crystal; system; method; remark; result
α-cristobalite SiO₂ (101) with silanol number αOH = 4.9 nm⁻² (single silanols); "C atom (in C2H8GaHfO3; bonded to 3 H and Ga; one of 2 alike) of the adsorbed product of the step Hf-O-H* + GaMe3 → Hf-O-GaMe2* + CH4 (earlier: HfCl4 binds at O-H and loses Cl as HCl, then H2O replaces the grafted group's Cl with OH, releasing HCl (three times)), adsorbed at an areal density of 0.61/nm²"; r²SCAN+rVV10; the product may have lower forms; "bond length C-H 1.09 Å; bond length C-Ga 1.95 Å; height above the adsorbate-free surface's top heavy atom 2.1 Å"
(2×2)-O/Ru(0001) (0.25 ML, hcp hollow); C atom (bonded to H and 2 C) of intact adsorbed acetylacetone (enol), adsorbed at an areal density of 0.99/nm²; r²SCAN+rVV10; -; "bond length C-H 1.08 Å; shortest bond length C-C 1.37 Å; longest bond length C-C 1.42 Å; height above the adsorbate-free surface's top heavy atom 3.2 Å"
gaseous tetrakis(diethylamido)hafnium (Hf(NEt2)4); "C atom (bonded to 2 H, N and C; one of 8 alike), molecule in vacuo"; r²SCAN+rVV10; -; "bond length C-H 1.10 Å; bond length C-N 1.46 Å; bond length C-C 1.53 Å"
hydroxylated α-Al₂O₃(0001) (15.3 bridging OH/nm²); "C atom (bonded to 3 H and C; one of 2 alike) of intact adsorbed AlMe2(OiPr), adsorbed at an areal density of 0.73/nm²"; r²SCAN+rVV10; -; "bond length C-H 1.09 Å; bond length C-C 1.52 Å; height above the adsorbate-free surface's top heavy atom 3.5 Å"
HfO₂(1̄11) (monoclinic, hydroxylated, 2.3 terminal OH nm⁻² + 2.3 bridging OH nm⁻²); "C atom (bonded to 3 H and C; one of 2 alike) of intact adsorbed Hf(MeCp)2Me(OMe), adsorbed at an areal density of 0.76/nm²"; r²SCAN+rVV10; -; "bond length C-H 1.09 Å; bond length C-C 1.49 Å; height above the adsorbate-free surface's top heavy atom 1.6 Å"
bare C54-phase TiSi₂(001); "C atom (bonded to 3 H and In; one of 2 alike) of intact adsorbed InMe3, adsorbed at an areal density of 0.64/nm²"; r²SCAN+rVV10; "the thin slab distorts; the surface is metastable, as it has a lower form; at best metastable, as a reacted form is lower"; "bond length C-H 1.09 Å; bond length C-In 2.19 Å; height above the adsorbate-free surface's top heavy atom 3.5 Å"
bare β-Si3N4(0001); "C atom (bonded to 3 H and Si; one of 3 alike) of intact adsorbed SiMe3(NMe2), coverage 0.67 per nm²"; r²SCAN+rVV10; "the surface is metastable, as it has a lower form; at best metastable, as a reacted form is lower"; "bond length C-H 1.09 Å; bond length C-Si 1.87 Å; height above the adsorbate-free surface's top heavy atom 2.8 Å"
(110) surface of molybdenum with a 2×1 superstructure of oxygen in threefold hollows at half-monolayer coverage; "C atom (bonded to 3 H and C; 3.8 Å above the adsorbate-free surface's top heavy atom) of intact adsorbed acetylacetone (enol), adsorbed at an areal density of 0.89/nm²"; r²SCAN+rVV10; at best metastable, as a reacted form is lower; "bond length C-H 1.09 Å; bond length C-C 1.49 Å"